glassy In2O3, H atom (of a hydroxyl; nearest O at 0.989 and 1.73 Å; its O has In at 2.15 Å (which has 5 O), In at 2.17 Å (5 O), In at 2.52 Å (6 O)) at an O vacancy holding two H (charge +2; as one H on metal and a hydroxyl; the missing O was bonded to 4 In; nearest metals In at 2.0 Å, In at 2.3 Å, In at 2.4 Å, In at 2.9 Å and In at 4.0 Å) / HSE06 on r2SCAN geometries (remark: such values missed their lab check, which had only other elements; a learned potential made the glass) / quadrupole coupling C_Q of ²H: 0.222 MHz / field-gradient asymmetry η: 0.09
a-InGaZnO (In:Ga:Zn = 4:1:1), H atom (neighbours Ga at 1.69 Å (which has 3 O), In at 2.08 Å (5 O); nearest O at 2.53 and 2.65 Å) at an O vacancy holding one H (charge +1; as H on metal; the missing O was bonded to 2 In, 1 Ga and 1 Zn; nearest metals Ga at 1.6 Å, Zn at 2.1 Å, In at 2.4 Å, In at 2.5 Å and Ga at 3.2 Å) / HSE06 on r2SCAN geometries (remark: such values missed their lab check, which had only other elements; a learned potential made the glass) / quadrupole coupling C_Q of ²H: 0.043 MHz / field-gradient asymmetry η: 0.65
a-Ga-Zn-O (cation ratio Ga:Zn = 5:1), H atom (neighbours Ga at 1.56 Å (which has 3 O); nearest O at 2.44 and 2.55 Å) at an O vacancy with one H 2.9 Å away (charge -1; as H on metal; the missing O was bonded to 3 Ga; the metals nearest to the vacant site are Ga at 1.6 Å, Ga at 1.6 Å, Ga at 2.1 Å, Ga at 3.4 Å and Ga at 3.4 Å) / LAK on r2SCAN geometries (remark: such values missed their lab check, which had only other elements; a learned potential made the glass; metals trap two of the electrons) / quadrupole coupling C_Q of ²H: 0.073 MHz / field-gradient asymmetry η: 0.05
low-density non-crystalline InGaZnO4 (mass density 4.75 g/cm³), H atom (of a hydroxyl; nearest O at 0.972 and 2.22 Å; its O has Zn at 1.93 Å (which has 4 O), In at 2.06 Å (5 O)) at interstitial H (charge -1; as a hydroxyl; nearest metals In at 2.5 Å, Zn at 2.7 Å, Zn at 2.7 Å, In at 3.6 Å and Ga at 3.6 Å) / DFT (r2SCAN) (remark: such values missed their lab check, which had only other elements; a learned potential made the glass; metals trap two of the electrons, and in HSE06 such forms are almost never as stable as charge +1) / quadrupole coupling C_Q of ²H: 0.275 MHz / field-gradient asymmetry η: 0.05
a-In-Ga-O (cation ratio In:Ga = 1:5), H atom (neighbours Ga at 1.58 Å (which has 5 O), Ga at 2.08 Å (3 O); nearest O at 2.45 and 2.56 Å) at an O vacancy holding one H (charge -1; as H on metal; the missing O was bonded to 4 Ga; nearest metals Ga at 1.4 Å, Ga at 1.8 Å, Ga at 2.3 Å, Ga at 2.5 Å and Ga at 3.3 Å) / LAK on r2SCAN geometries (remark: such values missed their lab check, which had only other elements; a learned potential made the glass; it may ionize in a larger cell; metals trap two of the electrons, and in HSE06 such forms are almost never as stable as charge +1) / quadrupole coupling C_Q of ²H: 0.078 MHz / field-gradient asymmetry η: 0.14
a-In-Zn-O (cation ratio In:Zn = 1:3), H atom (neighbours Zn at 1.70 Å (which has 3 O), Zn at 1.89 Å (2 O); nearest O at 2.78 and 2.85 Å) at an O vacancy holding one H (charge -1; as H on metal; the missing O was bonded to 1 In and 3 Zn; nearest metals Zn at 1.5 Å, Zn at 1.9 Å, In at 2.2 Å, Zn at 2.7 Å and Zn at 2.9 Å) / HSE06 on r2SCAN geometries (remark: such values missed their lab check, which had only other elements; a learned potential made the glass; it may ionize in a larger cell; metals trap two of the electrons, and in HSE06 such forms are almost never as stable as charge +1) / quadrupole coupling C_Q of ²H: 0.055 MHz / field-gradient asymmetry η: 0.20
amorphous In-Ga-Zn oxide (In:Ga:Zn = 3:1:1), H atom (neighbours In at 2.02 Å (which has 5 O), In at 2.11 Å (4 O); nearest O at 2.67 and 2.74 Å) at an O vacancy holding one H (charge -1; as H on metal; the missing O was bonded to 4 In; nearest metals In at 2.2 Å, In at 2.3 Å, In at 2.5 Å, In at 2.6 Å and Ga at 3.5 Å) / HSE06 on r2SCAN geometries (remark: such values missed their lab check, which had only other elements; a learned potential made the glass; it may ionize in a larger cell; metals trap two of the electrons, and in HSE06 such forms are almost never as stable as charge +1) / quadrupole coupling C_Q of ²H: -0.022 MHz / field-gradient asymmetry η: 0.86
a-InGaZnO (In:Ga:Zn = 5:1:3), H atom (of a hydroxyl; nearest O at 0.968 and 2.28 Å; its O has Zn at 2.15 Å (which has 4 O), In at 2.22 Å (6 O), Zn at 2.33 Å (5 O)) at interstitial H (charge -1; as a hydroxyl; nearest metals Zn at 2.5 Å, Zn at 2.8 Å, In at 2.8 Å, In at 2.8 Å and Zn at 2.8 Å) / HSE06 on r2SCAN geometries (remark: such values missed their lab check, which had only other elements; a learned potential made the glass; it may ionize in a larger cell; metals trap two of the electrons, and in HSE06 such forms are almost never as stable as charge +1; includes a lasting rearrangement of the glass) / quadrupole coupling C_Q of ²H: 0.297 MHz / field-gradient asymmetry η: 0.01
amorphous In-Zn oxide (In:Zn = 1:1), H atom (of a hydroxyl; nearest O at 1.013 and 1.52 Å; its O has In at 2.08 Å (which has 5 O), In at 2.32 Å (6 O), In at 2.39 Å (6 O)) at interstitial H (charge +1; as a hydroxyl; nearest metals Zn at 2.5 Å, In at 2.6 Å, In at 2.6 Å, In at 2.7 Å and In at 3.1 Å) / LAK on r2SCAN geometries (remark: such values missed their lab check, which had only other elements; a learned potential made the glass; includes a lasting rearrangement of the glass) / quadrupole coupling C_Q of ²H: 0.155 MHz / field-gradient asymmetry η: 0.11
a-InGaZnO (In:Ga:Zn = 2:1:3), H atom (of a hydroxyl; nearest O at 0.972 and 2.18 Å; its O has Zn at 2.07 Å (which has 4 O), In at 2.18 Å (6 O), In at 2.38 Å (5 O)) at interstitial H (charge -1; as a hydroxyl; nearest metals Zn at 2.5 Å, In at 2.5 Å, Zn at 2.5 Å, Zn at 2.6 Å and In at 2.7 Å) / DFT (r2SCAN) (remark: such values missed their lab check, which had only other elements; a learned potential made the glass; it may ionize in a larger cell; metals trap two of the electrons, and in HSE06 such forms are almost never as stable as charge +1) / quadrupole coupling C_Q of ²H: 0.277 MHz / field-gradient asymmetry η: 0.02
a-InGaZnO (In:Ga:Zn = 1:2:1), H atom (of a hydroxyl; nearest O at 0.983 and 1.79 Å; its O has Zn at 2.06 Å (which has 4 O), In at 2.20 Å (6 O), In at 2.32 Å (6 O)) at interstitial H (charge +1; as a hydroxyl; nearest metals Zn at 2.4 Å, Ga at 2.4 Å, In at 2.6 Å, In at 2.6 Å and In at 2.7 Å) / HSE06 on r2SCAN geometries (remark: such values missed their lab check, which had only other elements; a learned potential made the glass) / quadrupole coupling C_Q of ²H: 0.237 MHz / field-gradient asymmetry η: 0.02
amorphous Ga2O3, H atom (of a hydroxyl; nearest O at 0.967 and 2.06 Å; its O has Ga at 1.87 Å (which has 4 O), Ga at 1.98 Å (5 O)) at interstitial H (charge +1; as a hydroxyl; nearest metals Ga at 2.4 Å, Ga at 2.4 Å, Ga at 2.8 Å, Ga at 3.0 Å and Ga at 3.3 Å) / HSE06 on r2SCAN geometries (remark: such values missed their lab check, which had only other elements; a learned potential made the glass) / quadrupole coupling C_Q of ²H: 0.292 MHz / field-gradient asymmetry η: 0.08
amorphous Ga-Zn oxide (Ga:Zn = 1:2), H atom (neighbours Ga at 1.68 Å (which has 3 O), Zn at 1.94 Å (3 O); nearest O at 2.84 and 2.88 Å) at an O vacancy holding one H (charge +1; as H on metal; the missing O was bonded to 1 Ga and 2 Zn; nearest metals Ga at 1.8 Å, Zn at 1.9 Å, Zn at 2.4 Å, Zn at 3.3 Å and Zn at 3.4 Å) / HSE06 on r2SCAN geometries (remark: such values missed their lab check, which had only other elements; a learned potential made the glass) / quadrupole coupling C_Q of ²H: 0.071 MHz / field-gradient asymmetry η: 0.04
a-In-Zn-O (cation ratio In:Zn = 1:2), H atom (of a hydroxyl; nearest O at 0.968 and 1.97 Å; its O has Zn at 2.07 Å (which has 5 O), Zn at 2.13 Å (4 O), In at 2.36 Å (6 O)) at interstitial H (charge +1; as a hydroxyl; nearest metals Zn at 2.5 Å, Zn at 2.5 Å, Zn at 2.7 Å, Zn at 2.7 Å and In at 2.8 Å) / HSE06 on r2SCAN geometries (remark: such values missed their lab check, which had only other elements; a learned potential made the glass) / quadrupole coupling C_Q of ²H: 0.290 MHz / field-gradient asymmetry η: 0.05
a-InGaZnO (In:Ga:Zn = 2:1:1), H atom (neighbours In at 1.87 Å (which has 5 O), In at 1.94 Å (4 O); nearest O at 2.62 and 2.74 Å) at an O vacancy with one H 2.2 Å away (charge -1; as H on metal; the missing O was bonded to 1 In and 2 Ga; the metals nearest to the vacant site are Ga at 1.0 Å, Ga at 1.8 Å, In at 2.7 Å, In at 3.0 Å and Zn at 3.4 Å) / DFT (r2SCAN) (remark: such values missed their lab check, which had only other elements; a learned potential made the glass; metals trap two of the electrons, and in HSE06 such forms are almost never as stable as charge +1) / quadrupole coupling C_Q of ²H: 0.061 MHz / field-gradient asymmetry η: 0.15
amorphous In-Zn oxide (In:Zn = 2:1), H atom (of a hydroxyl; nearest O at 0.986 and 1.83 Å; its O has In at 2.21 Å (which has 6 O), In at 2.23 Å (5 O)) at an O vacancy holding two H (charge +2; as one H on metal and a hydroxyl; the missing O was bonded to 4 In; nearest metals In at 1.9 Å, In at 2.0 Å, In at 2.4 Å, In at 2.6 Å and In at 3.3 Å) / DFT (r2SCAN) (remark: such values missed their lab check, which had only other elements; a learned potential made the glass; includes a lasting rearrangement of the glass) / quadrupole coupling C_Q of ²H: 0.230 MHz / field-gradient asymmetry η: 0.09
a-InGaZnO (In:Ga:Zn = 1:1:2), H atom (of a hydroxyl; nearest O at 1.038 and 1.48 Å; its O has Ga at 1.90 Å (which has 4 O), In at 2.22 Å (6 O), In at 2.47 Å (6 O)) at interstitial H (charge -1; as a hydroxyl; nearest metals Ga at 2.3 Å, Ga at 2.4 Å, In at 2.8 Å, In at 2.8 Å and Zn at 2.9 Å) / HSE06 on r2SCAN geometries (remark: such values missed their lab check, which had only other elements; a learned potential made the glass; it may ionize in a larger cell; metals trap two of the electrons, and in HSE06 such forms are almost never as stable as charge +1; includes a lasting rearrangement of the glass) / quadrupole coupling C_Q of ²H: 0.118 MHz / field-gradient asymmetry η: 0.23
a-InGaZnO (In:Ga:Zn = 1:3:6), H atom (neighbours Ga at 1.69 Å (which has 3 O), Ga at 1.70 Å (3 O); nearest O at 2.70 and 2.78 Å) at an O vacancy holding two H (charge +2; as one H on metal and a hydroxyl; the missing O was bonded to 2 Ga and 1 Zn; nearest metals Ga at 1.8 Å, Ga at 1.9 Å, Zn at 2.6 Å, Zn at 3.2 Å and Ga at 3.4 Å) / DFT (r2SCAN) (remark: such values missed their lab check, which had only other elements; a learned potential made the glass) / quadrupole coupling C_Q of ²H: 0.075 MHz / field-gradient asymmetry η: 0.34
amorphous In-Ga-Zn oxide (In:Ga:Zn = 10:1:1), H atom (of a hydroxyl; nearest O at 0.979 and 1.93 Å; its O has In at 2.17 Å (which has 6 O), Ga at 2.28 Å (6 O), In at 2.35 Å (5 O)) at interstitial H (charge -1; as a hydroxyl; nearest metals In at 2.5 Å, In at 2.7 Å, In at 2.8 Å, Ga at 2.8 Å and Ga at 2.9 Å) / HSE06 on r2SCAN geometries (remark: such values missed their lab check, which had only other elements; a learned potential made the glass; it may ionize in a larger cell; metals trap two of the electrons, and in HSE06 such forms are almost never as stable as charge +1) / quadrupole coupling C_Q of ²H: 0.255 MHz / field-gradient asymmetry η: 0.04
amorphous In-Ga-Zn oxide (In:Ga:Zn = 3:2:1), H atom (of a hydroxyl; nearest O at 0.994 and 1.68 Å; its O has Ga at 2.02 Å (which has 5 O), In at 2.17 Å (6 O), In at 2.21 Å (6 O)) at interstitial H (charge +1; as a hydroxyl; nearest metals Ga at 2.4 Å, Ga at 2.6 Å, Ga at 2.6 Å, In at 2.6 Å and In at 2.9 Å) / DFT (r2SCAN) (remark: such values missed their lab check, which had only other elements; a learned potential made the glass) / quadrupole coupling C_Q of ²H: 0.201 MHz / field-gradient asymmetry η: 0.06
a-InGaZnO (In:Ga:Zn = 5:1:6), H atom (neighbours Zn at 1.64 Å (which has 3 O), In at 2.24 Å (5 O); nearest O at 2.61 and 2.70 Å) at an O vacancy with one H 2.7 Å away (charge -1; as H on metal; the missing O was bonded to 1 In, 1 Ga and 1 Zn; the metals nearest to the vacant site are Ga at 1.6 Å, Zn at 1.7 Å, In at 2.3 Å, Zn at 3.2 Å and Zn at 3.7 Å) / LAK on r2SCAN geometries (remark: such values missed their lab check, which had only other elements; a learned potential made the glass; it may ionize in a larger cell; metals trap two of the electrons, and in HSE06 such forms are almost never as stable as charge +1) / quadrupole coupling C_Q of ²H: 0.044 MHz / field-gradient asymmetry η: 0.42
a-In-Zn-O (cation ratio In:Zn = 5:1), H atom (of a hydroxyl; nearest O at 0.992 and 1.75 Å; its O has Zn at 2.04 Å (which has 5 O), In at 2.23 Å (5 O), In at 2.36 Å (6 O)) at interstitial H (charge +1; as a hydroxyl; nearest metals Zn at 2.4 Å, In at 2.6 Å, Zn at 2.7 Å, In at 2.7 Å and In at 2.8 Å) / HSE06 on r2SCAN geometries (remark: such values missed their lab check, which had only other elements; a learned potential made the glass) / quadrupole coupling C_Q of ²H: 0.212 MHz / field-gradient asymmetry η: 0.04
amorphous Ga-Zn oxide (Ga:Zn = 1:5), H atom (neighbours Ga at 1.64 Å (which has 3 O), Zn at 1.73 Å (3 O); nearest O at 2.53 and 2.78 Å) at an O vacancy holding two H (charge +2; as one H on metal and a hydroxyl; the missing O was bonded to 1 Ga and 3 Zn; nearest metals Ga at 1.7 Å, Zn at 2.1 Å, Zn at 2.1 Å, Zn at 2.3 Å and Zn at 3.4 Å) / LAK on r2SCAN geometries (remark: such values missed their lab check, which had only other elements; a learned potential made the glass) / quadrupole coupling C_Q of ²H: 0.067 MHz / field-gradient asymmetry η: 0.47
a-InGaZnO (In:Ga:Zn = 3:1:2), H atom (neighbours Zn at 1.64 Å (which has 3 O), Zn at 1.90 Å (4 O); nearest O at 2.78 and 2.83 Å; H at 1.88 Å) at two interstitial H from a split H2 (charge 0; as one H on metal and a hydroxyl; the metals nearest to either H are Zn at 1.6 Å, Zn at 1.9 Å, Ga at 2.3 Å, Zn at 2.5 Å and In at 2.7 Å) / HSE06 on r2SCAN geometries (remark: such values missed their lab check, which had only other elements; a learned potential made the glass; includes a lasting rearrangement of the glass) / quadrupole coupling C_Q of ²H: 0.052 MHz / field-gradient asymmetry η: 0.48